DFT results

At the PBEsol on HSE06 geometries level, a Co-on-Al substitution in AlN (charge +1, spin 5/2, about C3v symmetry, nucleus: Al with 4 N at 1.89 Å, 4.99 Å from the atom with the most spin) shows a quadrupole coupling constant C$_Q$(²⁷Al) of 0.86 MHz and a local spin population from Voronoi analysis of 0.001 electrons.
According to PBEsol on HSE06 geometries, an Y-on-Al substitution next to a Zn-on-Al substitution in alpha-Al$_2$O$_3$ (charge +1, spin 1, about C1 symmetry, nucleus: Al with 6 O at 1.83 to 2.01 Å, 1.89 Å from the atom with the most spin) has a quadrupole coupling constant C$_Q$(²⁷Al) of -2.54 MHz and a local spin population from Voronoi analysis of -0.004 electrons.